ωB97X-D3(BJ) gives gaseous CoOBr⁻ (quartet, anion of: bromooxocobalt) a Co-O distance of 1.660 Å, a Co-Br distance of 2.341 Å and a Br-Co-O angle of 180 degrees.
ωB97X-D3(BJ) gives gaseous CoO2⁻ (quintet, anion of: cobalt dioxide) a Co-O distance (center to ligand) of 1.672 Å and a O-Co-O angle of 180 degrees.
ωB97X-D3(BJ) predicts that gaseous Co(acac)⁺ (quartet, cation of: (acetylacetonato)cobalt) has a Co-O distance (center to ligand) of 1.837 Å and a O-Co-O angle of 104 degrees.
ωB97X-D3(BJ) predicts that an intermediate of the gas-phase ligand exchange Co(acac)2 + AlH3 → CoH(acac) + AlH2(acac) (quartet, with both the old and the new bonds; acac: acetylacetonate) has a Co-O distance (bond that the reaction breaks) of 2.01 Å, a Co-O Mayer bond order (bond that the reaction breaks) of 0.55, a Al-H distance (bond that the reaction breaks) of 1.69 Å, a Al-H Mayer bond order (bond that the reaction breaks) of 0.59, a Co-H distance (bond that the reaction forms) of 1.75 Å and a Co-H Mayer bond order (bond that the reaction forms) of 0.40.
ωB97X-D3(BJ) predicts that gaseous CoOF2⁺ (triplet, cation of: difluorooxocobalt) (remark: lacks the spin-orbit correction) has a Co-O distance of 2.166 Å, a Co-F distance (center to ligand) of 1.673 Å, a F-Co-F angle of 152 degrees and a F-Co-O angle of 104 degrees.
ωB97X-D3(BJ) gives the product complex of the gas-phase protolysis Co(acac)2 + HCl → Co(acac)Cl + Hacac (quartet; Hacac: acetylacetone (enol), acac: acetylacetonate) a Co-O distance (bond that the reaction breaks) of 2.06 Å, a Co-O Mayer bond order (bond that the reaction breaks) of 0.28, a H-Cl distance (bond that the reaction breaks) of 4.69 Å, a H-Cl Mayer bond order (bond that the reaction breaks) of 0.00, a Co-Cl distance (bond that the reaction forms) of 2.21 Å and a Co-Cl Mayer bond order (bond that the reaction forms) of 0.83.